r²SCAN gives NiCo3RuSi10 (#44) an average volume per atom of 13 A^3/atom.